Calculated properties

Crystal	Case	Method	Remark	Result
wurtzite-phase ZnO(0001) ALD starting surface with 5.6 bridging hydroxyls (OH) per nm²	reaction O-H* + Ti(OiPr)4 → O-Ti(OiPr)3* + iPrOH (first ligand exchange), 1.08 nm² cell	rev-vdW-DF2//r2SCAN+rVV10	r2SCAN+rVV10 missed its lab check on barriers; the polar slab has an unscreened field	overall activation energy, largest rise from any state to a later one, with desorption included 0.73 eV
Ge(111) with a monolayer of H (one on each outermost Ge atom)	etch step (*Ge)3GeH + F(g) → (*Ge)3Ge• + HF(g) (F• taking H), 1.25 nm² cell	RPBE//r2SCAN+rVV10	r2SCAN+rVV10 missed its lab check on barriers; a lower path may exist; a state is metallic, and so sensitive to the k-mesh; no saddle was found; semilocal DFT tends to lower or remove radicals' barriers	overall activation energy (maximum energy rise from any state to any later state, desorption included) 0.13 eV
α-cristobalite SiO2(101) with 4.9 single silanols per nm²	reaction O-H* + NbF5 → O-NbF4* + HF (first ligand exchange), 1.63 nm² cell	HSE06-D3(BJ)//r2SCAN+rVV10 with a CCSD(T) cluster correction	r2SCAN+rVV10 missed its lab check on barriers; the path ends above the lowest product, and the step's own rise may be far lower	overall activation energy (maximum energy increase from any state to any later state, including desorption) 1.04 eV
inward hopping of H atoms at the stepped (211) facet of Rh	1.4 H atoms/nm², from its most stable site up to 2.15 Å deep to that 2.15 to 4.3 Å deep	rev-vdW-DF2	this method missed its lab check	overall ΔE‡ (no ZPE correction) 0.54 eV; zero-point energy (ZPE) contribution to the activation barrier 0.06 eV; preexponential factor A at 300 °C 7.4e+12 s⁻¹
(110)-oriented InP with a clean surface	etch step *PH2 + *PH → *P + PH3(g) (PH3 forming from PH2 and a neighbouring PH; once the site has reacted with 3 HBr), 1.47 nm² cell	rev-vdW-DF2//r2SCAN+rVV10	not checked against measurements; a better way to the gas may need less; a higher saddle may lie on the way; other bonds change too; the initial surface may have a lower form; the reference surface relaxed to a lower form; the saddle covers only a later part of the step	overall energy barrier, desorption included (largest energy rise from any state to any later state) 1.51 eV
(100) silicon with a 2×1 dimer reconstruction and every dimer atom singly H-terminated	etch step (*Si)2(*SiH)SiH + OH(g) → (*Si)2(*SiH)Si• + H2O(g) (OH• taking H), 1.18 nm² cell	HSE06-D3(BJ)//r2SCAN+rVV10 with a CCSD(T) cluster correction	this method missed its lab check on barriers; no saddle was found; semilocal DFT tends to lower or remove radicals' barriers	overall activation energy (maximum energy rise from any state to any later state, desorption included) 0.20 eV
hydroxylated h-La2O3(0001) with 10.0 OH/nm²	reaction OH* + H2S → SH* + H2O (surface group's replacement), 1.20 nm² cell	RPBE//r2SCAN+rVV10	not checked against measurements; no saddle was found; the barrier from the intact adsorbed state is unknown; the product isn't quite the equation's	overall activation energy, largest rise from any state to a later one, with desorption included 0.02 eV
N migration toward the interior of NiAl at its Al/Ni-terminated (110) facet	the most weakly bound atom of an adsorbed layer of 5.7 N atoms/nm² (4 per cell), with the others left on the surface, from its most stable site up to 2.15 Å deep to that 2.15 to 4.3 Å deep	BEEF-vdW on rescaled rev-vdW-DF2 geometries	not checked against measurements	overall ΔE‡ (no ZPE correction) 0.09 eV
outward diffusion of F at the Ni-terminated δ-Ni2Si(100) surface	axes b < a < c, 1.9 F atoms/nm², from its most stable site up to 2.15 Å deep to that on the surface	RPBE on rescaled rev-vdW-DF2 geometries	not checked against measurements; the saddle leads to a state with a displaced host atom	overall ΔE‡ (no ZPE correction) 0.29 eV
outward hopping of atomic S at the Pd(111) facet	1.7 S atoms/nm², from its most stable site up to 2.15 Å deep to that on the surface	rev-vdW-DF2	not checked against measurements; a host atom moved far off its site	overall ΔE‡ (no ZPE correction) 0.41 eV; zero-point energy (ZPE) contribution to the activation barrier -0.02 eV; preexponential factor A at 300 °C 5.8e+12 s⁻¹
inward diffusion of O at the Si-terminated (021) face of the C49 phase of TiSi2	axes a < c < b, the most weakly bound atom of an adsorbed layer of 4.9 O atoms/nm² (4 per cell), with the others left on the surface, from its most stable site up to 2.37 Å deep to that 2.37 to 4.73 Å deep	r2SCAN+rVV10 on rescaled rev-vdW-DF2 geometries	not checked against measurements; the real surface would probably be partly covered by its own adatoms	overall ΔE‡ (no ZPE correction) 1.93 eV
LiF(100) surface	ligand transfer F* + Zn(C2H5)2 → C2H5* + ZnF(C2H5), which hands C2H5 to a top Li atom (originally bonded to 5 F), 1.18 nm² cell	RPBE//r2SCAN+rVV10	r2SCAN+rVV10 missed its lab check on barriers; a higher saddle may lie on the way; no saddle was found	overall energy barrier, desorption included (largest energy rise from any state to any later state) 2.66 eV